First-principles data

monoclinic PbZnInCl5 [No. 15] | r2SCAN+rVV10 | average QTAIM atomic volume of Pb: 24.4 Å3 | average QTAIM atomic volume of Zn: 12.7 Å3 | average QTAIM atomic volume of In: 32.7 Å3 | average QTAIM atomic volume of Cl: 33.6 Å3
monoclinic Rb2GeOSe2 [No. 12] | r2SCAN+rVV10 | average QTAIM atomic volume of Rb: 29.8 Å3 | average QTAIM atomic volume of Ge: 12.9 Å3 | average QTAIM atomic volume of O: 20.4 Å3 | average QTAIM atomic volume of Se: 43.0 Å3
tetragonal Ca2Pd9Bi [No. 123] | DFT (r2SCAN) | average QTAIM atomic volume of Ca: 11.4 Å3 | average QTAIM atomic volume of Pd: 18.3 Å3 | average QTAIM atomic volume of Bi: 18.1 Å3
triclinic Ra2Os7O18 [No. 2] | DFT (r2SCAN) | average QTAIM atomic volume of Ra: 25.5 Å3 | average QTAIM atomic volume of Os: 11.2 Å3 | average QTAIM atomic volume of O: 11.5 Å3
monoclinic Ba6Te5Se [No. 12] | r2SCAN+rVV10 | average QTAIM atomic volume of Ba: 29.6 Å3 | average QTAIM atomic volume of Te: 55.7 Å3 | average QTAIM atomic volume of Se: 47.0 Å3
monoclinic Tl2YBiSe4 [No. 10] | r2SCAN+rVV10 | average QTAIM atomic volume of Tl: 30.5 Å3 | average QTAIM atomic volume of Y: 15.5 Å3 | average QTAIM atomic volume of Bi: 23.6 Å3 | average QTAIM atomic volume of Se: 33.1 Å3
hexagonal LaCl3 [No. 176] | r2SCAN+rVV10 | average QTAIM atomic volume of La: 19.5 Å3 | average QTAIM atomic volume of Cl: 27.5 Å3
rhombohedral Y8C3O [No. 166] | r2SCAN+rVV10 | average QTAIM atomic volume of Y: 20.1 Å3 | average QTAIM atomic volume of C: 20.7 Å3 | average QTAIM atomic volume of O: 14.7 Å3
monoclinic Sr2Rh2Al [No. 15] | DFT (r2SCAN) | average QTAIM atomic volume of Sr: 19.8 Å3 | average QTAIM atomic volume of Rh: 31.5 Å3 | average QTAIM atomic volume of Al: 13.1 Å3
LaNiSb [P63mc] | DFT (r2SCAN) | average QTAIM atomic volume of La: 22.8 Å3 | average QTAIM atomic volume of Ni: 18.5 Å3 | average QTAIM atomic volume of Sb: 30.2 Å3
CaAsSe3 [P21/c] | r2SCAN+rVV10 | average QTAIM atomic volume of Ca: 14.7 Å3 | average QTAIM atomic volume of As: 17.4 Å3 | average QTAIM atomic volume of Se: 32.4 Å3
rhombohedral Rb2PbBe2F8 [No. 166] | DFT (r2SCAN) | average QTAIM atomic volume of Rb: 22.3 Å3 | average QTAIM atomic volume of Pb: 21.1 Å3 | average QTAIM atomic volume of Be: 1.3 Å3 | average QTAIM atomic volume of F: 14.8 Å3
orthorhombic Ta7Nb5 [No. 65] | DFT (r2SCAN) | average QTAIM atomic volume of Ta: 18.5 Å3 | average QTAIM atomic volume of Nb: 17.4 Å3
hexagonal SrAuAl [No. 187] | DFT (r2SCAN) | average QTAIM atomic volume of Sr: 19.8 Å3 | average QTAIM atomic volume of Au: 39.4 Å3 | average QTAIM atomic volume of Al: 18.5 Å3
orthorhombic CaGdNi2Zn [No. 44] | DFT (r2SCAN) | average QTAIM atomic volume of Ca: 13.5 Å3 | average QTAIM atomic volume of Gd: 19.8 Å3 | average QTAIM atomic volume of Ni: 20.1 Å3 | average QTAIM atomic volume of Zn: 19.7 Å3
triclinic C15H10ClFO [No. 2] | r2SCAN+rVV10 | average QTAIM atomic volume of C: 10.3 Å3 | average QTAIM atomic volume of H: 6.0 Å3 | average QTAIM atomic volume of O: 17.7 Å3 | average QTAIM atomic volume of Cl: 30.5 Å3 | average QTAIM atomic volume of F: 16.5 Å3
orthorhombic La2Cu2Sn3 [No. 63] | DFT (r2SCAN) | average QTAIM atomic volume of La: 23.9 Å3 | average QTAIM atomic volume of Cu: 17.0 Å3 | average QTAIM atomic volume of Sn: 29.5 Å3
orthorhombic Zr2Ir5Si3 [No. 36] | DFT (r2SCAN) | average QTAIM atomic volume of Zr: 12.3 Å3 | average QTAIM atomic volume of Ir: 19.7 Å3 | average QTAIM atomic volume of Si: 9.4 Å3
monoclinic LiMgBr3 [No. 12] | r2SCAN+rVV10 | average QTAIM atomic volume of Li: 3.9 Å3 | average QTAIM atomic volume of Mg: 5.9 Å3 | average QTAIM atomic volume of Br: 37.0 Å3
Sc(ClO4)2(OH)·H2O [P21/c] | r2SCAN+rVV10 | average QTAIM atomic volume of Sc: 8.6 Å3 | average QTAIM atomic volume of H: 1.7 Å3 | average QTAIM atomic volume of Cl: 5.2 Å3 | average QTAIM atomic volume of O: 15.8 Å3
tetragonal CoIrPt6 [No. 139] | DFT (r2SCAN) | average QTAIM atomic volume of Co: 9.3 Å3 | average QTAIM atomic volume of Ir: 15.1 Å3 | average QTAIM atomic volume of Pt: 15.5 Å3
orthorhombic CoPt6Zn5 [No. 71] | DFT (r2SCAN) | average QTAIM atomic volume of Co: 10.2 Å3 | average QTAIM atomic volume of Pt: 18.1 Å3 | average QTAIM atomic volume of Zn: 10.0 Å3
orthorhombic Ru2AlP [No. 63] | DFT (r2SCAN) | average QTAIM atomic volume of Ru: 17.8 Å3 | average QTAIM atomic volume of Al: 5.6 Å3 | average QTAIM atomic volume of P: 12.7 Å3
tetragonal Mn2AgZn9 [No. 123] | DFT (r2SCAN) | average QTAIM atomic volume of Mn: 12.8 Å3 | average QTAIM atomic volume of Ag: 17.7 Å3 | average QTAIM atomic volume of Zn: 14.1 Å3
monoclinic Ni7In2GaAs2 [No. 12] | DFT (r2SCAN) | average QTAIM atomic volume of Ni: 12.4 Å3 | average QTAIM atomic volume of In: 18.9 Å3 | average QTAIM atomic volume of Ga: 11.3 Å3 | average QTAIM atomic volume of As: 19.0 Å3
monoclinic KAg2CuTe2 [No. 12] | r2SCAN+rVV10 | average QTAIM atomic volume of K: 22.2 Å3 | average QTAIM atomic volume of Ag: 19.7 Å3 | average QTAIM atomic volume of Cu: 14.3 Å3 | average QTAIM atomic volume of Te: 38.6 Å3
rhombohedral Ti5Fe4Sb4 [No. 160] | DFT (r2SCAN) | average QTAIM atomic volume of Ti: 11.3 Å3 | average QTAIM atomic volume of Fe: 15.6 Å3 | average QTAIM atomic volume of Sb: 25.2 Å3
monoclinic BiInTeS2 [No. 11] | r2SCAN+rVV10 | average QTAIM atomic volume of Bi: 25.1 Å3 | average QTAIM atomic volume of In: 18.6 Å3 | average QTAIM atomic volume of Te: 45.4 Å3 | average QTAIM atomic volume of S: 26.3 Å3
Sr2AlNbO6 [Fm-3m] | DFT (r2SCAN) | average QTAIM atomic volume of Sr: 15.3 Å3 | average QTAIM atomic volume of Al: 3.2 Å3 | average QTAIM atomic volume of Nb: 8.6 Å3 | average QTAIM atomic volume of O: 12.6 Å3
triclinic Gd3Os2O10 [No. 2] | DFT (r2SCAN) | average QTAIM atomic volume of Gd: 14.3 Å3 | average QTAIM atomic volume of Os: 9.8 Å3 | average QTAIM atomic volume of O: 12.1 Å3
Nb2O5 [P1] | DFT (r2SCAN) | average QTAIM atomic volume of Nb: 9.5 Å3 | average QTAIM atomic volume of O: 15.4 Å3
monoclinic Ni3CoSe8 [No. 12] | r2SCAN+rVV10 | average QTAIM atomic volume of Ni: 10.4 Å3 | average QTAIM atomic volume of Co: 10.1 Å3 | average QTAIM atomic volume of Se: 21.9 Å3